Compound	Symmetry	System	Functional	Remark	Result	experiment
Ti4Hf3C3N4	I4mm	-	r²SCAN	-	density of states within about 0.4 eV of the Fermi energy 0.312 states/eV per atom	-
PtNi3	R-3m	(11-20) surface, 3.9 Å film	PBEsol+DMFT	-	maximum PM-phase persistent d-shell moment 0.704 μB; max. d-shell μ_inst 1.046 μB; mass enhancement m*/m 3.390	-
Co1 Ni2 Si5 V1	Imm2, no. 44	-	PET-OMat-S (machine-learned potential)	-	compression modulus 154 GPa	-
Sr2FeO3	Immm	(001) surface, 12.4 Å film	GGA-PBEsol	doubtful	electron work function 1.3 eV	-
Ba4 Ca2 Sr3	C2/m, no. 12	-	PET-MAD-S 1.6 (machine-learned potential)	-	compression modulus 11 GPa	-
Ag1 Al2 Co1	P-3m1, no. 164	-	GGA-PBEsol	without LO-TO splitting	ω_max(Γ) 356 1/cm	-
Co1 Fe6	-	thin (11-20)-oriented layer, slab thickness ca. 10 Å, Miller indices {321} in the underlying cubic lattice, Mn substitution at the outermost Fe positions	DFT-LDA	-	density of states within about 0.2 eV of the Fermi energy 1.196 states/eV per atom; spin polarization near E_F 8.70 %; largest atomic spin magnetic moment 3.109 μB	-
orthorhombic perovskite LaGaO3	-	point defect P_O (site 2 of 2), 1/24 substitution	r2SCAN+D3(BJ)-ATM	-	net spin magnetic moment per cell 1 μB; largest atomic spin magnetic moment 0.393 μB	-
L12 Ni3Sn	-	point defect Ta_Sn, 1/8 substitution	r2SCAN+SOC	-	density of states within about 0.4 eV of the Fermi energy 0.596 states/eV per atom	-
ThSi2-type YSi2	-	point defect Ag_Y, 1/18 substitution	r²SCAN	-	lattice parameter a 3.989 Å; lattice constant c 14.45 Å; average bond length at the dopant site (12 nearest neighbors) 3.054 Å; relative change in mean atomic volume -0.132 %	-
Cl1 K1	-	-	AM05	-	isotropic aggregate V_P 3.857 km s⁻¹; S-wave velocity of the polycrystalline material 2.204 km s⁻¹; Debye temperature Θ_D from the average sound velocity 229.2 K	longitudinal speed of sound 3.88 km/s (sylvite), transverse speed of sound 2.18 km/s (sylvite, isotropic polycrystalline average), Debye temperature 230 K (low-temperature value)
Ruddlesden-Popper Ba2ZrO4	I4/mmm, no. 139	point defect Bi_Ba, 1/10 substitution	SCAN+rVV10	-	net spin magnetic moment per cell 1 μB; largest atomic spin magnetic moment 0.319 μB	-
Ba1 Li1 O4 P1	Cc, no. 9	point defect Si_P, 1/6 substitution	GGA-PBEsol	-	substitution energy E_sub 2.0 eV	-
Au1 Ca1 Ge1 Y1	F-43m, no. 216	(110) facet, 10.1-Å-thick slab	DFT-LDA	doubtful	density of states within about 0.2 eV of the Fermi energy 0.212 states/eV per atom	-
Nb3 Rh1	Fm-3m, no. 225	-	PBEsol+DMFT	-	calculated energy gap 0.0 eV	Nb3 Rh1 (A15, Pm-3n): band gap 0 eV (a metal, no gap)
Al3 Ni2 Pt1	Pmmm, no. 47	-	HSE	-	density of states within about 0.4 eV of the Fermi energy 0.299 states/eV per atom	-
AgHg2AlSe4	I-42m	(100) surface, 9.0 Å film	PBEsol+D3	-	IP 5.7 eV	-
Ag4 Cu1 Zn5	P4/mmm, no. 123	-	r²SCAN	-	atomic volume 15 A^3/atom	-
Ca2 Cd1 O3	P-3m1, no. 164	(10-10) facet, 11.7-Å-thick slab	GGA-PBEsol	-	electron affinity χ 2.5 eV	-
Cd1 Mg3 Te6 Zn2	Cm, no. 8	-	HSE	-	calculated widest DOS gap near the Fermi level E_F 2.349 eV; calculated HOMO-LUMO gap 2.349 eV	-
Ge2 Nb2 Sc1 Y1	P4mm, no. 99	point defect Sc_Y^{0}, supercell size: 24 atoms	vdW-DF-cx	-	density of states within about 0.4 eV of the Fermi energy 0.804 states/eV per atom	-
TaPd2	Fmmm	-	HSE	-	calculated energy gap 0.0 eV	-
Ba3Se2Po	P-3m1	(10-10) surface, 12.3 Å film	HSE	-	calculated energy gap 1.8 eV	-
Al1 Sn2 Zr5	C2/c, no. 15	point defect Sn_Zr^{0} (15-fold site), supercell size: 32 atoms	r²SCAN	-	average outward displacement of the defect's nearest neighbors 0.031 Å; maximum change in position of a host atom 0.217 Å	-
In6Al2P7Sb	R3m	Ru substituting for In (site 2 of 6), 1 in 18	r²SCAN	doubtful: the moment doesn't fit the electron count, so bands are partly filled on this k-mesh	net spin magnetic moment per cell 1.25 μB; largest atomic spin magnetic moment 0.571 μB	-
Mn1 O4 Ti1	P2/c, no. 13	(001) facet, 9.7-Å-thick slab	HSE	not the ground state	electron affinity χ 5.6 eV	-
NaCN4H3O	Pmma, no. 51	freestanding sheet, 2L	rev-vdW-DF2	-	calculated energy gap 4.6 eV	-
Al4 Ga1 In1 Sb6	Pm, no. 6	point defect V_Ga^{0}, supercell size: 48 atoms	r2SCAN+rVV10	doubtful	net spin magnetic moment per cell 0.250 μB; largest atomic spin magnetic moment 0.056 μB	-
O3 Sn2	R-3, no. 148	-	LAK	-	strong optical absorption onset E_onset at 10 μm⁻¹ 3.267 eV; R at 589 nm 14.45 %; refractive index n (λ = 589 nm) 2.227; extinction coefficient k at 589 nm 0.000; refractive index n (λ = 193 nm) 1.616; extinction coefficient k at 193 nm 0.772	-
layered LiMoO2	R-3m, no. 166	-	GGA-PBEsol	-	atomic volume 9 A^3/atom	-
In1 Mg5 Zn2	Fmmm, no. 69	-	r²SCAN	-	density of states within about 0.4 eV of the Fermi energy 0.366 states/eV per atom	-
perovskite YVO3	Pnma, no. 62	(100) facet, 8.4-Å-thick slab	GGA-PBEsol	-	density of states within about 0.2 eV of the Fermi energy 0.505 states/eV per atom; spin polarization near E_F 99.98 %; largest atomic spin magnetic moment 1.514 μB	-